Calculated properties

Calculations on bcc Mo symmetric tilt Σ9 (114)/[1-10] GB with Ga solute (Mo substitutional site, 1.3 Å off the boundary plane, 1 solute/0.84 nm²) with r²SCAN (remark: this method missed its lab check) yield a segregation energy from a substitutional site in bulk Mo (negative if bound) of -0.32 eV.